DFT results

Q: What does r²SCAN+rVV10 give for orthorhombic Ba$_2$LaAlSe$_5$ (barium lanthanum aluminum selenide) in Cmc2$_1$?
A: The electric field gradient V$_{zz}$ at La is 2.47 ×10²¹ V/m², the asymmetry parameter η of the La EFG tensor is 0.10, the unsigned quadrupole coupling constant (QCC) of La is 12.3 MHz, the highest ν$_{NQR}$(La) is 2.64 MHz, the electric field gradient V$_{zz}$ at Al is -1.83 ×10²¹ V/m² and the asymmetry parameter η of the Al EFG tensor is 0.29.

Task: estimate the DFT-r2SCAN result for Y2Ru5InB2 in P4/mbm.
Answer: Fermi-level density of states 0.84 per eV per atom

Task: estimate the r²SCAN+rVV10 result for orthorhombic GeAsSe in Pnna.
Answer: conduction-band mass along the layers 0.50 mₑ, electron DOS mass m$_{de}$ 1.3 mₑ, effective density of states at the conduction band edge at 300 K 3.5e+19 cm^-3, E$_{CB2}$ − E$_{CB1}$ 0.00 eV, hole effective mass m$_h$* 1.6 mₑ and effective hole mass in the layer plane 2.1 mₑ

Q: What does DFT-r2SCAN give for Ca2NiPd3Ga4 in P-4m2?
A: The magnetic moment on the nickel atom is 0.18 μ_B.